Compound & System & Theory & Remark & Result \\
\hline
NiZr on amorphous Al2O3 & - & r2SCAN with HSE06 band edges & a learned potential made the glass; doubtful & p-type SBH 4.622 eV \\
MgAl2Se4(0001) on La2Pd2O5(100) & - & r2SCAN+rVV10 with HSE06 band edges & - & ΔEv (MgAl2Se4 relative to La2Pd2O5) 0.14 eV; ΔEc (MgAl2Se4 relative to La2Pd2O5) -0.76 eV \\
interface between Ni(001) and Ti-terminated Ti2AlC(0001) & - & r2SCAN+rVV10 & - & interlayer distance at the interface 2.11 Å \\
PtSb(10-10)/Li2O(111) & - & r2SCAN+rVV10 & this method failed a lab check: work of separation & W_sep 0.42 J/m² \\
CaF2(111)/CaO(100) & - & r2SCAN+rVV10 & - & W_sep 0.70 J/m²; shortest distance across the interface 2.32 Å; interface dipole barrier 0.58 eV \\
ZrC(100)/Cu2ZnSiTe4(001) & - & r2SCAN+rVV10 & - & shortest distance across the interface 1.92 Å; interface dipole barrier -0.37 eV \\
MoSe2/MoSi2N4 heterobilayer & - & r2SCAN+rVV10 with HSE06 band edges & this method failed a lab check: barrier for holes & ΔEv (MoSi2N4 relative to MoSe2) -0.396 eV \\
TaAl3/CdTe(001) interface & - & DFT-r2SCAN & - & interfacial energy 1.16 J/m² \\
ErPt2/Si(100) interface & - & r2SCAN with HSE06 band edges & this method failed its lab check; 4f levels left out & n-type SBH 0.62 eV; p-type SBH 0.50 eV \\
NiGe(001) contact to Ge(001) with indium substituted for germanium at the interface & 1.03×10¹⁴ per cm² & DFT-HSE06 & the Fermi level reaches a band edge; this method puts another site lower; an idealized interface; the same calculation in r2SCAN failed its lab check & electron Schottky barrier height 0.74 eV; p-type Schottky barrier height 0.00 eV \\
amorphous Al0.5Ga0.5O1.09N0.27/4H-SiC stack & - & DFT-r2SCAN & a learned potential made the glass & insulator mass density ρ 3.874 g/cc; high-frequency dielectric constant of the insulator 3.257 \\
interface between Mg(0001) and Ti-terminated Ti5Si3(0001) & - & r2SCAN+rVV10 & - & W_sep 1.97 J/m²; work of adhesion Wad (at most 2γ_metal) 1.33 J/m²; contact angle θ 0 °; interlayer distance at the interface 1.41 Å \\
V2AlC/F-terminated diamond(110) interface & - & DFT-r2SCAN & - & interfacial energy -2.48 J/m² \\
SrF2(110)/Al(110) & - & r2SCAN+rVV10 & this method missed its lab check & ion-clamped dielectric constant of the film perpendicular to its plane 2.18 \\
ScPt(110)/ZnSnAs2(110) & - & r2SCAN+rVV10 & this method failed a lab check: work of separation & W_sep 1.92 J/m² \\
PrSF(001)/ThOS(001) & - & r2SCAN+rVV10 & - & W_sep 1.50 J/m²; shortest distance across the interface 2.88 Å; interface dipole barrier -0.28 eV \\
crystalline Ti3W in contact with amorphous ZrO2, with 7 O/nm² at the interface & - & DFT-r2SCAN & a learned potential made the glass; this method failed its lab check & effective work function 3.667 eV \\
junction between CaSnO3 and KTaO3 grown on KTaO3(001) & - & a dielectric-dependent hybrid+SOC & this method failed a lab check: barrier for electrons & ΔEc (KTaO3 relative to CaSnO3) -0.436 eV \\
amorphous Si3N4/Ge stack & - & DFT-r2SCAN & a learned potential made the glass; this method failed its lab check & insulator mass density ρ 2.773 g/cc; high-frequency dielectric constant of the insulator 3.871 \\
largely disordered TiZr in contact with amorphous HfO2, with 4.5 O/nm² at the interface & - & r2SCAN with HSE06 band edges & a learned potential made the glass; doubtful & p-type SBH 4.523 eV \\
Sc2O3(100)/PtS(101) & - & r2SCAN+rVV10 & - & W_sep 1.07 J/m²; shortest distance across the interface 1.95 Å; interface dipole barrier -0.54 eV \\
P63/mmc AuSn(10-11) on Fm-3m SrSe(100) & - & r2SCAN+rVV10 & - & shortest distance across the interface 2.70 Å; interface dipole barrier 1.29 eV \\
PtTe2(0001) contact to MgAl2C2(0001) & - & r2SCAN+rVV10 with HSE06 band edges & this method failed a lab check: a barrier's change between two metals on one substrate & n-type SBH 2.18 eV; p-type SBH 0.35 eV \\
amorphous Y0.7Nd0.3O1.5/1L WSe2 stack & - & DFT-r2SCAN & a learned potential made the glass; this method failed its lab check & insulator mass density ρ 5.416 g/cc; high-frequency dielectric constant of the insulator 3.856 \\